DFT results

crystal  symmetry  functional  result
SrGeF6  Fm-3m, #225  r2SCAN shifted to the HSE06 gap  onset of direct absorption at 10 per μm 9.76 eV; direct absorption at 589 nm 0.00 per μm; efficiency of an ideal solar cell 0.5 μm thick by direct absorption 0.0 %
Ca2SnSe3  Immm, #71  r2SCAN+rVV10 shifted to the HSE06 gap  onset of direct absorption at 10 per μm 1.88 eV; efficiency of an ideal solar cell 0.5 μm thick by direct absorption 26.4 %
MgTiF6  Fm-3m, #225  r2SCAN shifted to the HSE06 gap  onset of direct absorption at 10 per μm 7.34 eV; direct absorption at 589 nm 0.00 per μm; efficiency of an ideal solar cell 0.5 μm thick by direct absorption 0.0 %
Cs8Ga5H15  Fd-3  r2SCAN shifted to the HSE06 gap  onset of direct absorption at 10 per μm 3.90 eV; direct absorption at 589 nm 0.00 per μm; efficiency of an ideal solar cell 0.5 μm thick by direct absorption 1.4 %
Fr2PoBr6  Fm-3m, #225  r2SCAN+rVV10 shifted to the HSE06 gap  onset of direct absorption at 10 per μm 3.60 eV; direct absorption at 589 nm 0.00 per μm; efficiency of an ideal solar cell 0.5 μm thick by direct absorption 1.3 %
KPF6  Fm-3m, #225  r2SCAN shifted to the HSE06 gap  onset of direct absorption at 10 per μm 11.00 eV; direct absorption at 589 nm 0.00 per μm; efficiency of an ideal solar cell 0.5 μm thick by direct absorption 0.0 %
K2PbNi(NO2)6  Fm-3, #202  r2SCAN+U shifted to the HSE06 gap  onset of direct absorption at 10 per μm 4.91 eV; direct absorption at 589 nm 0.00 per μm; efficiency of an ideal solar cell 0.5 μm thick by direct absorption 1.9 %
Rb2PrPuO6  Fm-3m, #225  r2SCAN shifted to the HSE06 gap  onset of direct absorption at 10 per μm 3.31 eV; direct absorption at 589 nm 0.00 per μm; efficiency of an ideal solar cell 0.5 μm thick by direct absorption 2.4 %